Computed values

| crystal | space group | case | theory | remark | result |
|---|---|---|---|---|---|
| wurtzite GaN | P63mc | Ag on Ga's site, net spin 2 μB at charge 0 and 1 μB at charge -1 | HSE06 | - | offset ΔQ of the potential energy curve minima for charge states 0 and -1 1.34 amu^½ Å; ΔR_max between charge states 0 and -1 0.08 Å |
| monoclinic HfO2 | - | Te on the O site, 4-fold Hf-coordinated O site, mean distance 2.20 Å, total magnetic moment 1 μB for q = +5 and 0 μB for q = +4, metastable configuration for q = +5 | DD-r²SCAN | it has rearranged away from the named sites; one charge is never the lowest (negative U); an unsure charge correction | offset ΔQ of the potential energy curve minima for charge states +5 and +4 3.62 amu^½ Å; ΔR_max between charge states +5 and +4 0.20 Å |
| β-Si3N4 | - | As on the Si site, net magnetization 1 μB (q = 0), 0 μB (q = -1), metastable geometry for q = 0 | HISS | it has rearranged away from the named sites; one charge is never the lowest (negative U) | offset ΔQ of the potential energy curve minima for charge states 0 and -1 1.06 amu^½ Å; ΔR_max between charge states 0 and -1 0.11 Å |
| diamond-cubic Ge | - | substitutional S dopant, total magnetic moment 0 μB for q = +2 and 1 μB for q = +1 | r2SCAN | - | offset ΔQ of the potential energy curve minima for charge states +2 and +1 0.63 amu^½ Å; ΔR_max between charge states +2 and +1 0.01 Å |
| 4H-SiC | - | Mn on the Si site, at the k site of Si, total magnetic moment 3 μ_B for q = 0 and 4 μ_B for q = -1 | DD-r²SCAN | - | offset ΔQ of the potential energy curve minima for charge states 0 and -1 0.68 amu^½ Å; ΔR_max between charge states 0 and -1 0.08 Å |
| monoclinic Ga2O3 | - | C on the O site, 3-fold Ga-coordinated O site, mean distance 1.91 Å, total magnetic moment 0 μB for q = +4 and 1 μB for q = +3, metastable configuration for q = +4 | HISS | it has rearranged away from the named sites; one charge is never the lowest (negative U); an unsure charge correction | offset ΔQ of the potential energy curve minima for charge states +4 and +3 3.06 amu^½ Å; ΔR_max between charge states +4 and +3 0.20 Å |
| diamond cubic Si | - | substitutional Sn dopant adjacent to interstitial Si, total magnetic moment 0 μB for q = +2 and 1 μB for q = +1 | DD-r²SCAN | one charge is never the lowest (negative U) | offset ΔQ of the potential energy curve minima for charge states +2 and +1 2.67 amu^½ Å; ΔR_max between charge states +2 and +1 0.44 Å |
| monoclinic ZrO2 | P21/c | Ca on Zr's site, net spin 0 μB at charge 0 and 1 μB at charge -1 | r2SCAN | one charge is never the lowest (negative U) | offset ΔQ of the potential energy curve minima for charge states 0 and -1 6.95 amu^½ Å; ΔR_max between charge states 0 and -1 1.36 Å |
| α-quartz SiO2 | P3221, trigonal | Cd on the Si site, total magnetic moment 1 μB for q = +1 and 0 μB for q = 0 | HISS | it has rearranged away from the named sites; the same atoms are lower as another defect | offset ΔQ of the potential energy curve minima for charge states +1 and 0 4.54 amu^½ Å; ΔR_max between charge states +1 and 0 0.37 Å |
| alpha-Al2O3 | R-3c | Ru on Al's site, net spin 2 μB at charge -3 and 1 μB at charge -4, in a metastable form at charge -3 | r2SCAN | one charge is never the lowest (negative U); an unsure charge correction | offset ΔQ of the potential energy curve minima for charge states -3 and -4 9.26 amu^½ Å; ΔR_max between charge states -3 and -4 1.20 Å |
| InGaZnO4 | P2/m | interstitial O, with its cations ordered, net spin 1 μB at charge -1 and 0 μB at charge -2 | HSE06 | one charge is never the lowest (negative U) | offset ΔQ of the potential energy curve minima for charge states -1 and -2 4.35 amu^½ Å; ΔR_max between charge states -1 and -2 0.47 Å |
| HfZrO4 | Pc, monoclinic | Pt on the Hf site, net magnetization 1 μB (q = -1), 0 μB (q = -2), metastable geometry for q = -1 | HSE06 | - | offset ΔQ of the potential energy curve minima for charge states -1 and -2 2.92 amu^½ Å; ΔR_max between charge states -1 and -2 0.44 Å |